Simulation summary

Ta7Rh6 (R-3m), (10-11) surface, 4.4 Å film | GGA-PBEsol | work function 4.3 eV
AlRbSbH (R3m), neutral vacancy on the H sublattice (V_H), 32-atom cell, from the pure elements | HSE (remark: doubtful: it includes the strain energy of another functional's geometry) | defect formation energy 1.1 eV
AlGaSrSe4 (P4/nbm) | DFT-LDA | mean electron mass 0.32 m_e
InGa4As4Sb (Imm2), (100) surface, 8.3 Å film | N12 | ionization energy 4.5 eV